Calculated properties

V, (111) surface slab, thickness of about 8 Å, with substitution of the outermost V by Ti
functional: DFT-PBEsol
DOS near E$_F$ (about ±0.2 eV): 1.521 states/eV per atom
spin polarisation of the electronic states near the Fermi level: 18.10 %
largest on-site spin moment: 0.437 μB

HfCrP (P$\bar{6}$2m, No. 189), (10$\bar{1}$0) surface plane, 11.4 Å slab
functional: DFT-PBEsol
electron work function: 4.03 eV

Au$_8$Ga$_2$Sb (P$\bar{1}$, No. 2), neutral missing Au atom (8-fold site), 33-atom supercell, elemental reference states
functional: DFT-HSE06
remark: doubtful: it includes the strain energy of another functional's geometry
defect formation enthalpy ΔH$_f$: 0.00 eV

PbCO2Cl (C2/m), (110) surface, 8.3 Å film
functional: DFT (LDA)
electron affinity χ: 3.91 eV